Calculated properties

Q: What does optB88-vdW//rev-vdW-DF2 give for CH3CH2OH adsorbed on Ru(0001) precovered with 2.9 tmm per nm² (1.02 nm² cell, tmm: trimethylenemethane) (remark: the same calculation in rev-vdW-DF2 missed its lab check on clean surfaces; it binds differently on the clean surface)?
A: The adsorption energy difference from the bare surface (positive if weaker) is 0.47 eV.

Task: estimate the transition-state theory on r2SCAN+rVV10 result for the etch step (*Si)2(*SiH)Si(NH2) + HCl(g) → (*Si)2SiCl(NH2) + *SiH2 (HCl breaking the Si-Si dimer bond) on dimerized Si(100)-(2×1) with one NH2 at the same end of every dimer in the row and one H at the opposite end (periodic slab with a lateral area of 1.18 nm²) (remark: this method missed its lab check on barriers; a higher saddle may lie on the way).
Answer: log10 of the rate of passage through the TS in s⁻¹ per free site from the gas-phase reactant at 1 Torr and 250 °C -2.0 and log10 of the rate of passage through the TS in s⁻¹ per free site from the gas-phase reactant at 1 Torr and 600 °C 0.1

Task: estimate the PBEsol on r2SCAN geometries result for Y diffusion by exchange with a vacancy in tetragonal Nb4N3 (space group I4/mmm, tetragonal) (occupying the Nb lattice site, associated with a missing Nb atom) (remark: not checked against measurements).
Answer: solute–vacancy binding enthalpy at 0 K (positive when the pair is bound) 0.07 eV

Task: estimate the rev-vdW-DF2 result for the reaction cyclo[CH(SiI2)CHCHCHCH]* → (Cp)* + SiI2* on Si-terminated HfSi(210) (axes b < c < a) (remark: not checked against measurements).
Answer: reaction energy at infinite separation of the adsorbed species -0.42 eV

Task: estimate the HSE result for Mo-site Fe paired with a neighbouring Te vacancy in free-standing ML 2H-MoTe2.
Answer: highest stable charge state 1 e and lowest stable charge state -1 e

Task: estimate the r2SCAN+rVV10 result for a heterobilayer with ZrS2 on top of polar CuInP2Se6 (√3×√3 supercell stacked on 1×1 with a 30° rotation, lattice mismatch taken up by the polar layer, whose dipole points towards the ZrS2 on its side with Cu) (remark: not checked against measurements).
Answer: valence band maximum relative to the vacuum above, at Γ in the supercell's folded zone -5.695 eV, fraction of the VBM state localized on layer 1 from the bottom 100 %, fraction of the VBM state localized on layer 2 from the bottom 0.00 %, conduction band minimum relative to the vacuum above, at M in the supercell's folded zone -5.290 eV, layer-projected weight of the conduction band minimum (CBM) on layer 1 from the bottom 2 % and layer-projected weight of the conduction band minimum (CBM) on layer 2 from the bottom 98 %

Task: estimate the r2SCAN on HSE06 geometries result for interstitial Ni in alpha-Al2O3 (space group R-3c) (charge +3, spin 1/2, about Ci symmetry, nucleus: O with 1 Ni at 1.85 Å and 4 Al at 1.91 to 2.17 Å, 1.85 Å from the atom with the most spin, mean of 2 alike).
Answer: ¹⁷O quadrupole coupling constant -4.70 MHz and Voronoi atomic spin population ρ -0.004 electrons

Task: estimate the ωB97M-V/C-PCM//B3LYP-D4 result for the aqueous cleavage of the Si-O bond of Si(CH3)3-OSi(OH)3 (a cluster model of a silylated oxide or low-k film) by H3PO4 with H3O⁺ (3 further explicit waters, etchant at 1 mol/L, its parts already together, direct path with no adduct) (remark: this method missed its lab check).
Answer: Gibbs energy of activation at 25 °C taken as the largest increase from the reactants or any preceding minimum 109.0 kJ mol⁻¹ and log₁₀(k_TST/s⁻¹) per bond (25 °C, [preassociated etchant] = 1 M) -6.3

Task: estimate the rev-vdW-DF2 result for CH2CH2OH adsorbed on Mo(110) precovered with 1.8 CH2CHCHCH2 per nm² (1.12 nm² cell) (remark: the layer has a lower arrangement that the search missed).
Answer: net charge of the adsorbed species by Bader analysis -0.56 e, adsorbate-induced work function change -0.52 eV and largest harmonic frequency of the adsorbed species 3466 cm⁻¹

Task: estimate the harmonic transition-state theory on optB88-vdW//rev-vdW-DF2 result for the reaction PtF2* → PtF* + F* on Pt(111) (remark: the same calculation in rev-vdW-DF2 missed its lab check on barriers).
Answer: log10 of the forward rate constant in s⁻¹ at 200 °C 10.1, log10 of the forward rate constant in s⁻¹ at 300 °C 10.7, log10 of the forward rate constant in s⁻¹ at 400 °C 11.1 and common logarithm of the rate constant of the back reaction in s⁻¹ per site, at 300 °C and unit coverages 9.9

Q: What does HSE give for a N interstitial defect in wurtzite ZnO (charge 0, spin 1/2, about Cs symmetry, nucleus: O with 4 Zn at 1.96 to 1.97 Å, 3.21 Å from the atom with the most spin, mean of 2 alike)?
A: The isotropic ¹⁷O HFCC is -2.25 MHz, the ¹⁷O dipolar hyperfine coupling T (A∥ = a_iso + 2T) is -0.91 MHz, the Voronoi atomic spin population ρ is 0.004 electrons and the p-orbital spin population in the atom's PAW sphere is 0.003 electrons.

Q: What does PBE0-D3(BJ)/SMD//B3LYP-D4 with no outer waters give for coordination of the H3SiO4⁻ anion to [Fe(H3SiO4)(H2O)5]⁺ in water to yield neutral [Fe(H3SiO4)2(H2O)4] and release one H2O (ligand, in any protonation state: silicate) (remark: the same calculation in ωB97M-V/SMD missed its lab check; the method's mean absolute error on like measurements is 10.0 log units)?
A: The decadic logarithm of the complexation constant at 25 °C is 7.2.